Computed values

GGA-PBEsol gives a neutral Ca interstitial (Ca$_{\mathrm{i}}$) in Al$_{9}$CaSr$_{4}$ in R$\bar{3}$m (28-atom supercell, elemental reference states) a defect formation energy of 0.5 eV.
HSE12s predicts that the Ag$_{2}$RaS$_{4}$Sn (010) surface in I222 (t$_{film}$ = 3.6 Å) (remark: doubtful: it includes the strain energy of another functional's geometry) has a surface energy of 0.2 J/m2.
r2SCAN+rVV10 predicts that H$_{6}$K$_{2}$O$_{6}$Pb in R$\bar{3}$ has a theoretical widest gap near the Fermi level of 2.797 eV and a theoretical gap between filled and empty levels of 2.797 eV.
AM05 predicts that MgCuAgTiS4 in I-4 has an energy of formation of -0.8 eV/atom.
PET-MAD-S 1.6 (machine-learned potential) predicts that AsBa$_{4}$H$_{2}$Sb in Imma has a shear modulus (Hill average) of 19.06 GPa, a Young's modulus (Hill average) of 47.91 GPa, a highest zone-centre vibration of the computed cell of 918.9 cm⁻¹, an energy of mixing from Ba2SbH and Ba2AsH in the P4/nmm structure of 8.453 meV/atom, a Poisson's ratio (Hill average) of 0.257 and a longitudinal speed of sound in a polycrystal of 3.384 km/s.
HSE predicts that the (110) surface of CuZnBi in F-43m (8.7 Å film) (remark: doubtful) has a work function of 3.8 eV.
PET-MAD-S 1.6 (machine-learned potential) gives AsS$_{5}$Sc$_{4}$Y$_{2}$ in P1 a bulk modulus of 92 GPa.
rev-vdW-DF2 gives a neutral Ge vacancy (9-fold site) in LaRh6Ge4 in P-6m2 (33-atom cell) a density of states within about 0.4 eV of the Fermi level of 0.577 states/eV per atom.
HSE predicts that the Ta$_{3}$VW$_{4}$ (110) surface in P4/mmm (t$_{film}$ = 9.0 Å) has a density of states within about 0.2 eV of the Fermi level of 0.736 states/eV per atom.
HSE predicts that a neutral Ga-on-Au antisite (site 4 of 4) in MgAu8Ga2 in P-1 (33-atom cell) has a density of states within about 0.4 eV of the Fermi level of 0.219 states/eV per atom.
r²SCAN gives a neutral Se vacancy (V$_{\mathrm{Se}}$) in AsSc$_{2}$Se in P4/mmm (32-atom supercell, elemental reference states) a defect formation energy of 4.3 eV.
r²SCAN gives a neutral Al-on-Co antisite in Co2PtCu12Al in C2/m (32-atom cell) a density of states within about 0.4 eV of the Fermi level of 0.339 states/eV per atom, a spin polarisation near the Fermi level of -13.91 %, a net spin moment of the cell of 5.661 μB and a largest spin moment on one atom of 1.924 μB.
GGA-PBEsol gives the Ba$_{4}$Bi$_{2}$S (110) surface in C2/m (t$_{film}$ = 8.9 Å) a surface energy of 0.4 J/m2.
r²SCAN predicts that the (001) surface of Pd5S2 in C2/c (8.0 Å film) has a theoretical band gap of 0.0 eV.
SevenNet-0 (machine-learned potential) gives AlGa$_{3}$S$_{2}$Se$_{2}$Te$_{2}$ in P1 a shear modulus (Hill average) of 12.34 GPa, a Young's modulus (Hill average) of 30.44 GPa, a highest zone-centre vibration of the computed cell of 378.2 cm⁻¹, an energy of mixing from Ga2SeSTe and Al2SeSTe in the Cc structure of -1.800 meV/atom, a Poisson's ratio (Hill average) of 0.233 and a longitudinal speed of sound in a polycrystal of 2.930 km/s.
HSE gives the orthorhombic BaS$_{3}$V (010) surface (t$_{film}$ = 5.7 Å) (remark: doubtful) a theoretical band gap of 0.8 eV.